DFT results

Compound; Space group; Case; Theory; Lattice thermal conductivity [W/(m K)]; Isotopically pure lattice thermal conductivity [W/(m K)]; Lattice thermal conductivity in 100 nm grains [W/(m K)]; Lattice thermal diffusivity [mm²/s]; Isochoric heat capacity [MJ/(m³ K)]; Heat capacity weighted anharmonic linewidth percent of frequency
MgHfN2; I41/amd; at 300 K; DFT-r2SCAN; 15; 16; 6.1; 5.5; 2.82; 1.6